Crystal; Symmetry; Case; experimental value; Theory; Remark; E_vac − E_CBM [eV]
CdZn₂STe₂; I4̄m2; (100)-oriented surface, 6.3 Å film; -; r2SCAN; -; 3.87
LaH₂I; R3̄m; two-dimensional structure, 2 layers; -; rVV10; -; 3.99
Mg2STe; R3m; (11-20) surface, 8.5 Å film; -; r2SCAN+D4+SOC; -; 2.96
Cd₄ZnTe₅; Cm; (010)-oriented surface, 9.0 Å film; -; PBEsol; -; 3.77
PbSnSe₂; Cmmm; (001)-oriented surface, 15.1 Å film; -; BEEF-vdW; -; 3.90
In₄GaAs₅; I4̄; (100)-oriented surface, 9.5 Å film; -; r2SCAN; -; 3.79
In₃P₂As; P6₃mc; (101̄0)-oriented surface, 3.6 Å film; -; HSE06; -; 3.26
MgZnO₂; Pmma; (100)-oriented surface, 14.8 Å film; -; PBEsol; -; 2.85
Zr₂S₃Se; -; two-dimensional structure; -; r2SCAN; -; 5.25
Al2Si2P3Br3; P31m; sheet, 4 layers; -; r2SCAN+D3(BJ); doubtful; 4.34
CaZnAsCl; R3̄m; two-dimensional structure, 1 layer; -; r2SCAN+D3(BJ); -; 3.67
YCuOSe; P4/nmm; (100) surface, 3.8 Å film; -; PBEsol; -; 3.10
Ba₃Y₂O₆; I4/mmm; (101)-oriented surface, 4.3 Å film; -; LDA; -; 0.77
hexagonal YH₃O₃; -; (0001)-oriented surface, 8.7 Å film; -; WC; -; 1.41
InP; P42/mnm; (100) surface, 7.2 Å film; InP (F-43m): electron affinity 4.3 eV ((100) face, cleaned and annealed surface, UV photoemission); LDA; -; 4.29
CaPS₃; R3̄; two-dimensional structure, 2 layers; -; r2SCAN+D3(BJ); -; 3.92